* Zn₄BeO₅ (space group P2₁), bands: hse06, direction: fastest, kelvin: 600, field: 100, length: 50: ensemble Monte Carlo (on r2SCAN's valleys corrected by HSE06) maximum electron drift velocity (T = 600 K) 2.18 10⁷ cm/s, electric field to reach 90% of the maximum electron drift velocity at 600 K 380 kV/cm, 600 K electron drift velocity under an applied field of 100 kV/cm 0.65 10⁷ cm/s, electron ⟨E⟩ at 100 kV/cm, 600 K 0.091 eV, transient electron drift velocity averaged over the initial 50 nm at 100 kV/cm and 600 K 0.62 10⁷ cm/s, MC-simulated electron mobility μ_n along the applied field at T = 600 K 71 cm²/(V s)
* Mg₂SeS (space group P4/mmm), bands: hse06, direction: fastest, kelvin: 600, field: 100, length: 50: ensemble Monte Carlo (on r2SCAN's valleys corrected by HSE06) (remark: still rising where the simulation ends) maximum electron drift velocity (T = 600 K) 1.05 10⁷ cm/s
* chalcopyrite ZnSnP2 (space group I-42d), bands: hse06, direction: fastest, kelvin: 600, field: 100, length: 50: ensemble Monte Carlo (on r2SCAN's valleys corrected by HSE06) maximum electron drift velocity (T = 600 K) 0.54 10⁷ cm/s, electric field to reach 90% of the maximum electron drift velocity at 600 K 7.1 kV/cm, drop in electron drift velocity from its peak to its value at twice the peak field at 600 K 11 %, 600 K electron drift velocity under an applied field of 100 kV/cm 0.48 10⁷ cm/s, electron ⟨E⟩ at 100 kV/cm, 600 K 0.383 eV, transient electron drift velocity averaged over the initial 50 nm at 100 kV/cm and 600 K 0.75 10⁷ cm/s
* MgSnP₂ (space group I4̄2d), bands: hse06, direction: fastest, kelvin: 600, field: 100, length: 50, height: 0.6: ensemble Monte Carlo (on r2SCAN's valleys corrected by HSE06, with an input set by hand) (remark: with an input chosen by hand) maximum electron drift velocity (T = 600 K) 1.10 10⁷ cm/s, electric field to reach 90% of the maximum electron drift velocity at 600 K 27 kV/cm, field E_p at the maximum of the 600 K electron velocity-field curve 38 kV/cm, drop in electron drift velocity from its peak to its value at twice the peak field at 600 K 33 %, 600 K electron drift velocity under an applied field of 100 kV/cm 0.59 10⁷ cm/s, electron ⟨E⟩ at 100 kV/cm, 600 K 0.562 eV
* ZnBe₄O₅ (space group P2₁), bands: hse06, direction: fastest, kelvin: 600, field: 100, length: 50: ensemble Monte Carlo (on r2SCAN's valleys corrected by HSE06) maximum electron drift velocity (T = 600 K) 1.84 10⁷ cm/s, electric field to reach 90% of the maximum electron drift velocity at 600 K 1100 kV/cm, field E_p at the maximum of the 600 K electron velocity-field curve 1600 kV/cm, drop in electron drift velocity from its peak to its value at twice the peak field at 600 K 26 %, 600 K electron drift velocity under an applied field of 100 kV/cm 0.37 10⁷ cm/s, electron ⟨E⟩ at 100 kV/cm, 600 K 0.084 eV